## TaCl$_{5}$ + HI → TaCl$_{4}$I + HCl protolysis transition state in the gas phase, singlet path
ωB97X-D3(BJ) results
H-Cl distance (forming bond): 1.63 Å
H-Cl Mayer bond order (forming bond): 0.36

## Cl loss from SiCl$_{3}$N(C(CH$_{3}$)(NCH$_{3}$))(CH$_{3}$)* to give SiCl$_{2}$N(C(CH$_{3}$)(NCH$_{3}$))(CH$_{3}$)* + Cl* on the Ni-terminated (100) facet of δ-Ni$_{2}$Si (axis order b < a < c)
optB88-vdW//rev-vdW-DF2 results
remark: the same calculation in rev-vdW-DF2 missed its lab check; DFT didn't follow the whole path
energy of the transition state relative to the gas-phase reactant: -1.20 eV

## gas-phase reaction Cu(hfac)(SMe2) → Cu(hfac) + Me2S, hfac: hexafluoroacetylacetonato
PBE0-D3(BJ) results
Cu-S distance to the leaving ligand in the reactant: 2.129 Å
total Wiberg-Mayer bond order to the leaving ligand: 0.43
relaxed force constant of the bond that breaks: 144 N/m
Bader charge on the leaving ligand in the reactant: 0.15 e
electronic dissociation energy to unrelaxed fragments: 168 kJ/mol

## nitrogen interstitial impurity at the Σ3 (112)[1$\bar{1}$0] symmetric tilt grain boundary of CsCl-type RuAl, one solute atom per 0.87 nm²
RPBE results
remark: not checked against measurements
Rice-Wang change in the work of separation per solute atom (negative if embrittling) (solute at its most stable site on either fracture surface): -0.77 eV

## TaSi2 (P6222), dissolved Na, rich limits set by the pure elements or spontaneous vacancies, ignoring other compounds
RPBE on r2SCAN geometries results
remark: not checked against measurements
equilibrium activation energy of diffusion as an interstitial, from its most stable site (Ta-rich): 4.93 eV
equilibrium activation energy of diffusion as an interstitial, from its most stable site (Si-rich): 4.94 eV

## amorphous InGaZnO$_{4}$, In atom (bonded to 5 O; to 6 O without the defect; 1.93 Å from the defect) at an O vacancy (charge 0; the missing O was bonded to 1 In, 1 Ga and 1 Zn; nearest metals Zn at 1.6 Å, Ga at 1.9 Å, In at 1.9 Å, Ga at 2.6 Å and Ga at 3.0 Å)
LAK on r2SCAN geometries results
remark: such values missed their lab check, which had only other elements; a learned potential made the glass
quadrupole coupling C_Q of ¹¹⁵In: 253 MHz

## Ru(CH3)Cp adsorbed on Ru(0001)
rev-vdW-DF2 results
net Bader charge on the adsorbate: -0.42 e
work function change on adsorption (one adsorbate per 1.02 nm²): -0.97 eV
highest harmonic wavenumber of the adsorbate: 3090 cm-1

## hexagonal TaN (tantalum mononitride) (P$\bar{6}$m2), freestanding 2.16 nm (0001) film, 15 atomic layers, both faces Ta-terminated
r2SCAN meta-GGA results
remark: magnetic here, unlike the bulk, perhaps spuriously; functionals differ widely on its moments; another spin state competes
largest atomic magnetic moment: 0.21 μB
lowest atomic magnetic moment (negative if opposed to the largest): 0.00 μB
net sum of the atomic magnetic moments (per 15-atom cell): 0.44 μB

## carbon-doped oxide (SiCOH) with one CH3 per Si (amorphous Si$_{22}$C$_{22}$O$_{33}$H$_{66}$ model), one Ar atom, at one cell's lowest site, centred 2.22 Å from the nearest atom of the undisturbed glass, closest contact Ar to H 2.74 Å, at rest
r2SCAN+rVV10 results
remark: the glass is a bond-switching model
Bader charge of Ar: -0.01 e
largest displacement of an atom of the glass: 0.65 Å
strain energy of the glass: 0.05 eV

## aqueous half-reaction [VOF4(OH)]²⁻ + H⁺ + e⁻ ⇌ [VOF4]²⁻ + H2O
ωB97M-V/SMD//B3LYP-D4 with no outer waters results
remark: this method missed its lab check; the method's mean absolute error on like measurements is 0.49 V
standard reduction potential vs SHE: 1.56 V

## single Cl-for-Co substitution 0.7 Å under the terminating Si plane of CoSi$_{2}$(111)
BEEF-vdW on rescaled rev-vdW-DF2 geometries results
remark: the same calculation in rev-vdW-DF2 missed its lab check on pure metals; the thin clean slab is slightly more stable with its upper planes slid; metastable, as the impurity lies over 1 eV lower away from the site
substitution energy (Cl taken from gaseous HCl minus ½ H2, Co returned to ferromagnetic solid Co): 3.02 eV
segregation energy (from the like site 3.8 Å deep, negative if this site is favored): -1.04 eV

## Co (P63/mmc), cleavage through a sheet of interstitial H in the (0001) plane, 6.37 H per nm² or 1 per 3 primitive cells of the plane, neutral cell, cut between atomic planes 1.98 Å apart
r2SCAN+rVV10 on rescaled PBEsol geometries results
remark: not checked against measurements
change in the rigid work of separation per H atom (from the pure crystal's): -0.74 eV
peak traction (in rigid separation, estimated at PBEsol's peak opening): 33.3 GPa
relative change in the peak traction (from the pure crystal's, estimated at PBEsol's peak opening): -9.1 %